Computed values

Compound	Symmetry	System	Functional	Remark	Result
Hg3Al3S3IBr2	P31m	-	r2SCAN	-	mean electronic relative permittivity 5.052; long-wavelength refractive index (mean over directions) 2.248
β-TaNO	-	-	r²SCAN+D3(BJ)-ATM	-	mean electronic relative permittivity 7.923; long-wavelength refractive index (mean over directions) 2.815
Sc2Se3	P21/m	-	r2SCAN	-	mean electronic relative permittivity 7.735; long-wavelength refractive index (mean over directions) 2.781
Cs2Rb2OI2	I4/mmm	-	PBEsol	doubtful	mean electronic relative permittivity 3.106; long-wavelength refractive index (mean over directions) 1.762
In2Al3As3P2	R3m	(0001)-plane biaxial strain: +0.5%	PBEsol	doubtful	mean electronic relative permittivity 10.28; long-wavelength refractive index (mean over directions) 3.206
MgGa2SeS2Te	P1	-	PBEsol	-	mean electronic relative permittivity 6.791; long-wavelength refractive index (mean over directions) 2.606
Sc2PbTiO6	R3	(0001)-plane biaxial strain: +2.4%	SOGGA	-	mean electronic relative permittivity 6.251; long-wavelength refractive index (mean over directions) 2.500; birefringence (extraordinary less ordinary index) -0.120
CsCdBiCl6	P312	lattice fixed to that of TlCdBiCl6	PBEsol	-	mean electronic relative permittivity 3.317; long-wavelength refractive index (mean over directions) 1.821; birefringence (extraordinary less ordinary index) -0.114; lowest optical phonon at the zone centre (negative if imaginary) -26.79 cm⁻¹